Formula & System & Method & Remark & Initial-state part of the Hf 4f shift (relative to the same atom without the defect) [eV] & Final-state (screening) part of the Hf 4f shift (relative to the same atom without the defect) [eV] \\
\hline
interface model of monoclinic HfO$_{2}$(001) on a-SiO$_{2}$ & Hf atom (bonded to 6 O at 2.02 to 2.64 Å and 1 Si at 2.69 Å; 1.9 Å from the defect's centre; 1.1 Å into the monoclinic HfO2 from the interface) at an O vacancy (charge -1; spin moment 1 μB; 0.6 Å into the amorphous SiO2 from the interface) in a stack & PBEsol ΔSCF on HSE06 geometries & atoms' shifts narrowly missed their lab check; one small model of the interface; the frozen core made Hf's shifts 21% too large in test molecules & -0.93 & -0.63 \\